Computed values

[HSE06+D3] silver indium telluride chalcopyrite: E_form = -0.3 eV atom⁻¹; vs experiment: formation enthalpy = -123 kJ/mol
[r²SCAN] Pt₂Er₃Si₃ (Cmcm): bulk modulus = 122 GPa